First-principles data

PBEsol predicts that Sn substituting for Tl in Cu2TlInS4 in I-4 (1 in 4) has a substitution energy of -0.07 eV.

PET-OMat-S (machine-learned potential) gives Bi substituting for Te (site 1 of 5) in Pb7HgTe8 in Pmmm (1 in 16) a substitution energy of 1.50 eV.